First-principles data

GLLB-SC predicts that a sheet of BiSbTe3 (C2/m, #12) (layer count 2) has an electron effective mass of 0.11 m0.
PBEsol predicts that the (110) surface of cubic BAs (F-43m) (10.1 Å film) has a mean nearest-neighbor separation of 2.037 Å, a film thickness measured between the outermost atomic centers of 8.787 Å and a shortest interatomic distance of 1.999 Å.
PBEsol predicts that a neutral vacancy on the germanium sublattice (site 1 of 2) in ordered Ge2.5Si0.5N4 (I-4, #82) (supercell of 28 atoms) has a mean outward relaxation of the nearest neighbours around the defect of 0.032 Å and a displacement d_max of the most displaced host atom of 0.143 Å.
r2SCAN gives B2 RuAl (Pm-3m) a DOS near EF (about ±0.4 eV) of 0.674 states/eV per atom.
PBEsol gives dinickel boride (I4/mcm, #140) an a-axis length of 4.921 Å, a c-axis length of 4.209 Å, a volumetric mass density of 8.352 g/cc, a mean nearest-neighbor separation of 2.109 Å and a shortest interatomic distance of 2.105 Å. In experiments on it, a = 4.99, c = 4.244 Å (CuAl2 type) and the density is 8.03 g/cm³ (X-ray).
LDA gives Ta3NbP4 (C2) a mixing enthalpy with respect to I41md NbP and I41md TaP of -0.015 meV atom⁻¹.
PBE+D3(BJ) predicts that iodine replacing selenium (next to 3 W) in Se4TaW (P-6m2, #187) (1 of 16 replaced) has a substitutional energy of 0.83 eV.
PET-OMAD-S+D3(BJ) (machine-learned potential) gives phosphorus replacing sulfur (site 1 of 2) in 3R-tungsten(IV) sulfide (1 of 24 replaced) a substitutional energy of 1.46 eV.
PBE+D3(BJ) predicts that tantalum replacing tin (site 2 of 2) in S7SeSn2Ti2 (P3m1, #156) (1 of 6 replaced) has a theoretical energy gap between occupied and unoccupied states of 0.000 eV.
optB88-vdW predicts that 1T-iridium ditelluride has a DOS near EF (about ±0.2 eV) of 0.670 states/eV per atom and an average band velocity magnitude at EF of 4.968 10⁵ m/s.
PBEsol predicts that aluminum replacing zinc (site 1 of 2) in CdTe3Zn2 (P63mc, #186) (1 of 12 replaced) (remark: doubtful) has a total spin moment per cell of 0.109 μ_B and a maximum spin magnetic moment on a single atom of 0.021 μ_B.
PBEsol predicts that ordered AlAs0.5Sb0.5 (P3m1, #156) (remark: doubtful: the gap is so narrow that the bands may be inverted) has an electron effective mass of 0.10 m0.